DFT results

rhodium dioxide (RhO2) [Pa-3] by MACE-MPA-0 (machine-learned potential) -> volume 10.0 Å³/atom
thortveitite-type calcium pyroarsenate, sulfur atom occupying an oxygen lattice site (S_O) (site 1 of 3), 1-in-21 replacement by r2SCAN+D3(BJ) (remark: doubtful: the cell's symmetry or starting geometry may have kept it from a lower structure) -> substitution energy 3.32 eV
(110)-oriented SnPt2LaP surface [P4/nmm], 8.9 Å thick film by HISS -> work function 4.14 eV
Al3PtCo2Zr3 [P-62m], ruthenium atom occupying a cobalt lattice site (Ru_Co), 1-in-6 replacement by optB88-vdW -> density of states within about 0.4 eV of the Fermi level 0.609 states/eV per atom